DFT results

polar orthorhombic zirconium(IV) oxide, cerium substitutional on zirconium (Ce_Zr) by HSE06 → nearest-neighbour Ce–O distance, charge state -3 2.25 angstrom, Ce dopant offset from the lattice site at q = -3 0.22 angstrom
hafnium(IV) oxide (HfO₂) (space group Pca2₁), cerium substitutional on hafnium (Ce_Hf) by r2SCAN (remark: this charge state isn't settled) → nearest-neighbour Ce–O distance, charge state +2 2.11 angstrom, Ce dopant offset from the lattice site at q = +2 0.14 angstrom, nearest-neighbour Ce–O distance, charge state +1 2.12 angstrom, Ce dopant offset from the lattice site at q = +1 0.11 angstrom